{"formula": "(NH4)2(Br3)Br", "sg": "P-42m", "xc": "DD-RSH-CAM with spin-orbit coupling", "calculated energy band gap [eV]": 4.29}
{"formula": "bronze-phase titanium dioxide", "xc": "DD-r2SCANH", "calculated energy band gap [eV]": 4.88, "lab value": "band gap = 3.0 eV (TiO2 (B), n-type)"}
{"formula": "Ag2PdCl6", "sg": "R-3", "xc": "r2SCAN+rVV10", "calculated energy band gap [eV]": 0.92}
{"formula": "cubic rubidium magnesium fluoride", "xc": "HSE06 hybrid DFT", "calculated energy band gap [eV]": 9.60}
{"formula": "CaAgP", "sg": "Pnma", "xc": "r2SCAN meta-GGA", "calculated energy band gap [eV]": 0.58}
{"formula": "Mn5O4F2", "sg": "C2", "xc": "r2SCAN+U", "calculated energy band gap [eV]": 1.48}
{"formula": "BaAlSiH", "sg": "P-3m1", "xc": "HSE06 hybrid DFT", "calculated energy band gap [eV]": 0.33}
{"formula": "Li2BeCl4", "sg": "I-4", "xc": "r2SCANh", "calculated energy band gap [eV]": 7.53}
{"formula": "Tl2MoCl5", "sg": "I4/mcm", "xc": "r2SCAN+U+rVV10", "calculated energy band gap [eV]": 0.66}
{"formula": "Ca5Mn4O10", "sg": "C2", "xc": "r2SCAN+U", "calculated energy band gap [eV]": 1.21}
{"formula": "KBaMgF5", "sg": "P4/nmm", "xc": "an optimally tuned hybrid with spin-orbit coupling", "calculated energy band gap [eV]": 11.03}
{"formula": "V5B2As", "sg": "I4/mcm", "xc": "r2SCAN meta-GGA", "calculated energy band gap [eV]": 0.00}
{"formula": "scandium aluminate perovskite", "sg": "Pnma", "xc": "r2SCAN meta-GGA", "calculated energy band gap [eV]": 5.19}
{"formula": "NaAuF2", "sg": "R-3m", "xc": "DD-r2SCANH with spin-orbit coupling", "calculated energy band gap [eV]": 3.79}
{"formula": "Cu3TaSe2S2", "sg": "Cmm2", "xc": "HSE06 hybrid DFT", "calculated energy band gap [eV]": 2.60}
{"formula": "SrFeSi2O6", "sg": "I4/m", "xc": "r2SCAN+U", "calculated energy band gap [eV]": 3.64}
{"formula": "Tl2Sn2S3", "sg": "C2/c", "xc": "HSE06 hybrid DFT", "calculated energy band gap [eV]": 1.25}
{"formula": "rock-salt SrO", "sg": "Fm-3m", "xc": "HSEsol", "calculated energy band gap [eV]": 4.68, "lab value": "band gap = 5.8 eV"}
{"formula": "S4O7F8", "sg": "P1", "xc": "r2SCAN+D4", "calculated energy band gap [eV]": 4.46}
{"formula": "K2Fe7O10", "sg": "P1", "xc": "r2SCAN+U", "calculated energy band gap [eV]": 1.59}
{"formula": "K2Pb2TeSe2", "sg": "I2_12_12_1", "xc": "r2SCAN+rVV10", "calculated energy band gap [eV]": 1.15}
{"formula": "Rb2CuTaS4", "sg": "Fddd", "xc": "an optimally tuned hybrid with spin-orbit coupling", "calculated energy band gap [eV]": 4.23}
{"formula": "Cu2PdO2", "sg": "Cmmm", "xc": "HSE06 hybrid DFT", "calculated energy band gap [eV]": 1.44}
{"formula": "Cs2TlF3", "sg": "P-3m1", "xc": "HSE06 hybrid DFT", "calculated energy band gap [eV]": 5.06}